First-principles data

AsGa$_{4}$N$_{2}$P (No. 8), (010) surface plane, 7.1 Å film by DFT-LDA (remark: doubtful: it includes the strain energy of another functional's geometry) => surface energy 0.41 J/m2
NaO3 (Imm2) by HISS => calculated band gap 0.00 eV
La$_{2}$Te$_{5}$ (No. 63), point defect V$_\text{Te}^{0}$ (site 2 of 5), 28-atom cell by optB88-vdW => density of states within about 0.4 eV of the Fermi level 0.302 states/eV per atom
VRu4Ge3 (I4/mmm) by r²SCAN => density of states within about 0.2 eV of the Fermi level 0.300 states/eV per atom, largest spin moment on one atom 1.008 μB
BaBi$_{3}$Pt (No. 31), (010) surface plane, 13.1 Å film by SevenNet-l3i5 (machine-learned potential) => surface energy 0.16 J/m2
As$_{2}$MgNi$_{5}$ (No. 12) by DFT-LDA => density of states within about 0.4 eV of the Fermi level 0.648 states/eV per atom
FePt12In3 (P4/mmm), neutral Pt vacancy (site 3 of 5), 32-atom cell, from the pure elements by r2SCAN+rVV10 => defect formation energy 1.39 eV
C$_{4}$Hf$_{3}$V (No. 221) by r2SCAN+SOC => density of states within about 0.4 eV of the Fermi level 0.334 states/eV per atom